A neutral Ga vacancy in Ru2GaP in P4/mmm (32-atom cell, from the pure elements) was studied in r²SCAN, where its defect formation enthalpy ΔH_f equals 1.25 eV.
Within GGA-PBEsol, the neutral Ta vacancy in TaMnRuGa in F-43m (32-atom cell, from the pure elements) is found to have a defect formation enthalpy ΔH_f of 2.70 eV.